Computed values

Formula  System  Theory  Remark  Effective polar-mode frequency [cm-1]
potassium-doped tetragonal HfO2 (space group P42/nmc) with K on 6.25% of its cation sites and compensating vacancies on 4.69% of its O sites  stress-free, one quasi-random Hf30K2O61 cell  r²SCAN+rVV10  the tetragonal cell is distorted, and is tetragonal only on average; the cell is held, and may deform if free  221